First-principles data

Q: What does r2SCAN give for tetragonal Ti₂Pt₂InSb (I4̄2d)?
A: The density is 10.10 g/cm³, the mean distance to the nearest neighbour is 2.670 Å, the lattice constant a is 6.185 Å, the lattice constant c is 12.41 Å and the mean distance from the In site to its 4 nearest neighbours is 2.703 Å.

Task: estimate the r2SCAN result for orthorhombic Ti₂MnVPt₄ (Cmmm).
Answer: density 13.62 g/cm³, mean distance to the nearest neighbour 2.747 Å, lattice constant a 5.621 Å, lattice constant b 7.618 Å, lattice constant c 5.592 Å and mean distance from the Ti site to its 12 nearest neighbours 2.767 Å

Q: What does HSE06 give for rhombohedral CaCO₃ (R32)?
A: The density is 2.636 g/cm³, the mean distance to the nearest neighbour is 1.504 Å, the lattice constant a is 4.954 Å, the lattice constant c is 8.901 Å and the mean distance from the Ca site to its 6 nearest neighbours is 2.381 Å.
Experimentally, CaCO3 (calcite (Iceland spar), R-3c) has a density of 2.7 g/cm³ (290 K).

Q: What does PBEsol give for monoclinic SnHg₆S₃Te₄ (Cm)?
A: The density is 8.120 g/cm³, the mean distance to the nearest neighbour is 2.593 Å, the lattice constant a is 7.490 Å, the lattice constant b is 28.38 Å, the lattice constant c is 4.304 Å and the β of the conventional cell is 120.4 °.

Q: What does r2SCAN give for tetragonal CuIn₃As₂Se₂ (P4̄m2)?
A: The density is 5.592 g/cm³, the mean distance to the nearest neighbour is 2.559 Å, the lattice constant a is 4.247 Å, the lattice constant c is 11.78 Å and the mean distance from the In site to its 4 nearest neighbours is 2.634 Å.

Task: estimate the r2SCAN result for tetragonal AgGeSeF (P4/nmm).
Answer: density 6.567 g/cm³, mean distance to the nearest neighbour 2.576 Å, lattice constant a 3.891 Å, lattice constant c 9.300 Å and mean distance from the Ge site to its 4 nearest neighbours 2.381 Å

Task: estimate the HSE06+D3 result for Hf2S4BrCl3 (P1).
Answer: density 4.537 g/cm³, mean distance to the nearest neighbour 2.352 Å, lattice constant a 6.437 Å, lattice constant b 6.681 Å, lattice constant c 7.230 Å and mean distance from Br to its 2 nearest neighbours 2.716 Å

Task: estimate the r2SCAN result for Sc3In3TiSe8 (R-3m).
Answer: density 4.942 g/cm³, mean distance to the nearest neighbour 2.749 Å, lattice constant a 7.692 Å, lattice constant c 22.80 Å and mean distance from the Ti site to its 6 nearest neighbours 2.609 Å

Task: estimate the PBEsol result for trigonal Pt₂CuAl₃ (P3̄m1).
Answer: density 10.67 g/cm³, mean distance to the nearest neighbour 2.578 Å, lattice constant a 4.276 Å, lattice constant c 5.255 Å and mean distance from the Pt site to its 8 nearest neighbours 2.622 Å

Task: estimate the r²SCAN+D3(BJ) result for trigonal Ti₃S₂Se₄ (P3m1).
Answer: density 4.622 g/cm³, mean distance to the nearest neighbour 2.486 Å, lattice constant a 3.488 Å, lattice constant c 17.86 Å and mean distance from the Ti site to its 6 nearest neighbours 2.502 Å

Q: What does r2SCAN give for BeZn5S4Se2 (P3m1)?
A: The density is 4.372 g/cm³, the mean distance to the nearest neighbour is 2.294 Å, the lattice constant a is 3.816 Å, the lattice constant c is 18.74 Å and the mean distance from the Be site to its 4 nearest neighbours is 2.257 Å.

Task: estimate the PBEsol result for monoclinic Ga₂ZnSnN₄ (Pm).
Answer: density 6.364 g/cm³, mean distance to the nearest neighbour 1.961 Å, lattice constant a 5.346 Å, lattice constant b 3.278 Å, lattice constant c 5.652 Å and β of the conventional cell 90.03 °

Task: estimate the r2SCAN result for orthorhombic SrMg₃O₄ (Cmmm).
Answer: density 4.114 g/cm³, mean distance to the nearest neighbour 2.181 Å, lattice constant a 6.386 Å, lattice constant b 8.990 Å, lattice constant c 3.158 Å and mean distance from the Sr site to its 6 nearest neighbours 2.383 Å

Task: estimate the r2SCAN result for monoclinic MgZn₂Hg₃Se₄Te₂ (Cm).
Answer: density 6.456 g/cm³, mean distance to the nearest neighbour 2.564 Å, lattice constant a 7.486 Å, lattice constant b 12.90 Å, lattice constant c 7.072 Å and β of the conventional cell 90.13 °

Q: What does rVV10 give for N2Te3O2 (C2/c)?
A: The density is 5.665 g/cm³, the mean distance to the nearest neighbour is 1.992 Å, the lattice constant a is 19.46 Å, the lattice constant b is 3.838 Å, the lattice constant c is 6.957 Å and the β of the conventional cell is 92.20 °.

Q: What does r²SCAN+D3(BJ) give for orthorhombic YGaTe₃ (Cmc2₁)?
A: The density is 5.286 g/cm³, the mean distance to the nearest neighbour is 2.703 Å, the lattice constant a is 4.257 Å, the lattice constant b is 22.57 Å, the lattice constant c is 7.081 Å and the mean distance from the Y site to its 6 nearest neighbours is 3.062 Å.

Q: What does r2SCAN give for Ge4SeTe3 (P4/mmm)?
A: The density is 6.085 g/cm³, the mean distance to the nearest neighbour is 2.902 Å, the lattice constant a is 4.172 Å, the lattice constant c is 11.79 Å and the mean distance from the Ge site to its 6 nearest neighbours is 2.950 Å.

Q: What does r2SCAN give for SrNi2Al3 (P6/mmm)?
A: The density is 4.622 g/cm³, the mean distance to the nearest neighbour is 2.631 Å, the lattice constant a is 5.505 Å, the lattice constant c is 3.915 Å and the mean distance from the Ni site to its 6 nearest neighbours is 2.521 Å.

Task: estimate the r2SCAN result for monoclinic Sc₄SiGe₃ (Cm).
Answer: density 4.700 g/cm³, mean distance to the nearest neighbour 2.653 Å, lattice constant a 8.027 Å, lattice constant b 7.474 Å, lattice constant c 5.402 Å and β of the conventional cell 111.8 °

Q: What does r2SCAN give for rhombohedral Mg₃ZnSi₂S₈ (R3̄m)?
A: The density is 2.886 g/cm³, the mean distance to the nearest neighbour is 2.271 Å, the lattice constant a is 7.149 Å, the lattice constant c is 17.59 Å, the mean distance from Mg to its 6 nearest neighbours is 2.555 Å and the mean distance from Zn to its 6 nearest neighbours is 2.531 Å.

Q: What does PBEsol give for hexagonal BaPdSn (P6₃/mmc)?
A: The density is 6.817 g/cm³, the mean distance to the nearest neighbour is 2.955 Å, the lattice constant a is 4.562 Å, the lattice constant c is 9.798 Å and the mean distance from the Pd site to its 3 nearest neighbours is 2.634 Å.

Task: estimate the HSE06 result for rhombohedral Pb₃HgSe₃Te (R3m).
Answer: density 8.510 g/cm³, mean distance to the nearest neighbour 3.031 Å, lattice constant a 4.358 Å, lattice constant c 42.24 Å and mean distance from the Hg site to its 6 nearest neighbours 2.932 Å

Q: What does PBEsol give for tetragonal LaRu₂Ge₂ (I4/mmm)?
A: The density is 8.813 g/cm³, the mean distance to the nearest neighbour is 2.603 Å, the lattice constant a is 4.270 Å, the lattice constant c is 10.05 Å and the mean distance from the Ru site to its 4 nearest neighbours is 2.430 Å.
In the lab, it shows a = 4.288, c = 10.133 Å (CeAl2Ga2 type).

Task: estimate the r2SCAN result for VCrIr3Fe3 (P-6m2) (remark: doubtful).
Answer: density 13.28 g/cm³, mean distance to the nearest neighbour 2.630 Å, lattice constant a 5.359 Å, lattice constant c 4.260 Å and mean distance from the Fe site to its 12 nearest neighbours 2.654 Å